First-principles data

At the ωB97M-V/SMD//B3LYP-D4 with no outer waters level, aqueous [Te(C3H2O4)(OH)5]⁻ (octahedral, singlet, ligand bound by 1 carboxyl O; ligand, in any protonation state: malonate) shows a Te–O(carboxyl) Wiberg bond index of 0.43, a lowest Te–OH Wiberg bond index of 0.61 and a highest WBI among the Te–OH bonds of 0.68.